transition-state theory on optB88-vdW//r²SCAN+rVV10 (no better than guessing on published processes) run on bare W(110) vs. a-SiO2 (4.1 OH/nm²), initial uptake of MoOCl4 after the inhibitor acetylacetone (enol) (100 Pa; a full layer wherever it stays), precursor at 10 Pa (remark: r2SCAN+rVV10 missed its lab check on sticking probabilities; first steps on ideal surfaces, not a film's selectivity; one patch of a glass that a learned potential made; the limits are for a further step that takes 1 s or no time; the slab has a lower form; this approach missed its lab check on selectivity; uptake on W(110) is rough) finished: lower bound on the uptake rate on W(110) relative to that on SiO2 at 250 °C, as log10 = -7.0, lower bound on the uptake rate on W(110) relative to that on SiO2 at 400 °C, as log10 = -8.4, lower bound on the uptake rate on W(110) relative to that on SiO2 at 550 °C, as log10 = -9.3, upper estimate of log10 of the uptake rate on W(110) relative to SiO2 at 250 °C = 1.1, upper estimate of log10 of the uptake rate on W(110) relative to SiO2 at 400 °C = 1.4, upper estimate of log10 of the uptake rate on W(110) relative to SiO2 at 550 °C = 1.3